First-principles data

Crystal & Space group & Case & Functional & Remark & Electron affinity [eV] & observed \\
\hline
(1 1 0) MoTiSr$_2$O$_6$ surface & No. 12 & top layer O, then SrO, from the bulk band edges & r²SCAN+U & - & 3.14 & - \\
(0 0 1) Ba$_3$GeO$_5$ surface & No. 130 & top layer half a layer of Ba, then O, from the bulk band edges & r2SCAN & - & -1.89 & - \\
HgTe & P3221 & (11-20) surface, ending in Te over 2 Hg (out of 3 Hg) and Te, from the bulk band edges & r²SCAN+rVV10 & - & 4.47 & HgTe (F-43m): electron affinity = 5.5 eV \\
(1 1 1) Mo$_4$GaTe$_4$Se$_4$ surface & No. 216 & top layer Mo, then 3 Se, from the bulk band edges & r2SCAN & - & 3.54 & - \\
(0001) InScS$_2$ surface & No. 194 & top layer half a layer of In, then S, from the bulk band edges & r2SCAN & - & 3.53 & - \\
(1 1 0) SnO$_2$ surface & No. 60 & top layer O, then Sn, O and O, from the bulk band edges & HSE06 & - & 5.67 & SnO2 (P42/mnm): electron affinity = 4.8 eV \\
Ag3(NO3)2(N3) & Cmc21 & (110) surface, ending in Ag over O, from the bulk band edges & r2SCAN & - & 3.39 & - \\
(1 1 0) gamma-Li$_3$PS$_4$ surface & - & top layer Li, then S, Li and S, from the bulk band edges & HSE06 & - & 2.57 & - \\
NaDyNiWO6 & P21 & (100) surface, ending in O over O, O and Dy, from the bulk band edges & HSE06 & 4f levels left out & 2.75 & - \\
(1 1 0) ordered Hf$_{0.5}$Ti$_{0.5}$O$_2$ surface & No. 65 & top layer O, then Hf, from the bulk band edges & r2SCAN & - & 5.43 & - \\
MgO$_6$VY$_2$(001) surface & P2$_1$/c & terminated by 1.5 O (out of 2 O) over MgV, from the bulk band edges & r²SCAN+U & - & 3.41 & - \\
SrCaNi(PO4)2 & P-1 & (01-1) surface, ending in 2 O over O, from the bulk band edges & HSE06 & - & 2.45 & - \\